Computed values

amorphous InGaZnO4, O atom (neighbours Zn at 2.09 Å (which has 3 O), In at 2.10 Å (6 O), In at 2.25 Å (5 O), In at 2.33 Å (6 O); 2.57 Å from the defect) at an O vacancy (charge 0; the missing O was bonded to 1 In, 1 Ga and 2 Zn; nearest metals Zn at 1.5 Å, Ga at 2.0 Å, Zn at 2.3 Å, In at 2.9 Å and Ga at 3.3 Å)
functional: HSE06 on r²SCAN geometries
remark: such values missed their lab check; a learned potential made the glass
quadrupole coupling C_Q of ¹⁷O: 2.45 MHz
field-gradient asymmetry η: 0.16

Ga-Zn-O in the amorphous phase (Ga:Zn at. ratio 1:5), O atom (bonded to 2 Ga and 2 Zn; 2.63 Å from the defect) at interstitial H (charge -1; as H on metal; nearest metals Ga at 1.6 Å, Zn at 2.0 Å, Zn at 2.8 Å, Zn at 2.9 Å and Zn at 3.1 Å)
functional: HSE06 on r²SCAN geometries
remark: such values missed their lab check; a learned potential made the glass; usually not the lowest form at this charge; includes a lasting rearrangement of the glass
quadrupole coupling C_Q of ¹⁷O: -2.89 MHz

non-crystalline In–Ga–Zn oxide with [In]:[Ga]:[Zn] = 2:1:1, O atom (bonded to 3 In and 1 Zn at 1.95 to 2.24 Å), defect-free, melt-quenched sample 6
functional: r²SCAN with semicore states
remark: such values missed their lab check; a learned potential made the glass
quadrupole coupling C_Q of ¹⁷O: -1.83 MHz

In-Ga-O in the amorphous phase (In:Ga at. ratio 1:5), O atom (bonded to 1 In and 2 Ga; 2.74 Å from the defect) at an O vacancy (charge 0; the missing O was bonded to 3 Ga; nearest metals Ga at 1.4 Å, Ga at 1.5 Å, Ga at 2.3 Å, Ga at 2.7 Å and Ga at 3.4 Å)
functional: HSE06 on r²SCAN geometries
remark: such values missed their lab check; a learned potential made the glass; includes a lasting rearrangement of the glass
quadrupole coupling C_Q of ¹⁷O: 5.57 MHz